Computed values

(La, Ta) co-doped monoclinic Hf0.5Zr0.5O2 (P21/c) with 12.5% La and 12.5% Ta on the cation sites, stress-free, one quasi-random Hf12Zr12La4Ta4O64 cell
functional: DFT-PBEsol
⟨ε^S⟩, static relative permittivity: 22.2
smallest principal component of the clamped static dielectric tensor: 17.6
median principal value of the static relative permittivity tensor, constant strain: 23.2
highest principal static relative permittivity at constant strain: 25.7

(100)-(2×1) Si0.5Ge0.5 with a single H on each dimer atom, having adsorbed 2.4 HCl per nm², removal of one surface atom as GeH2(g), 1.23 nm² cell
functional: HSE06//r2SCAN+rVV10
remark: not checked against measurements; a rebuilt layer, which a real surface needn't reach; an upper bound; one random arrangement of the alloy
removal energy of the most easily removed site found, with surface species providing any ligands: 2.63 eV

glassy InGaZnO4, O atom (bonded to 2 In, 1 Ga and 1 Zn; 3.19 Å from the defect) at an O vacancy holding one H (charge +1; as H on metal; the missing O was bonded to 3 In and 1 Ga; nearest metals In at 2.1 Å, In at 2.2 Å, Ga at 2.3 Å, In at 2.3 Å and Ga at 3.3 Å)
functional: LAK on r2SCAN geometries
remark: such values missed their lab check; a learned potential made the glass
C_Q(¹⁷O): -1.50 MHz

gas-phase reaction SiMe3(O2CH) → SiHMe3 + CO2
functional: CCSD(T)//PBE0-D3(BJ)
remark: not checked against measurements
single-step enthalpy barrier at 298 K: 240.7 kJ mol⁻¹